Computed values

The band of the O-H stretch of weakly hydrogen-bonded OH bonded to Si (one mode per cell) at the reacting site before the step O-MoCl4* + SiH4 → O-MoHCl3* + SiH3Cl (earlier: MoCl5 binds at O-H and loses Cl as HCl) on low-cristobalite SiO2(101) (single-silanol coverage: 4.9 nm⁻²) (1.6 nm² cell) was studied in rev-vdW-DF2, where its mean bond length ⟨r⟩ of the stretching bonds equals 0.979 Å.